Task: estimate the r²SCAN result for ordered Sn₀.₅Ge₀.₅O₂(110) (space group I4₁md, No. 109) (9.4 Å film) (remark: doubtful: it includes the strain energy of another functional's geometry).
Answer: E_surf 1.24 J m-2

Q: What does GGA-PBEsol give for In2CO (space group P-6m2)?
A: The density of states within about 0.4 eV of the Fermi energy is 0.099 states/eV per atom.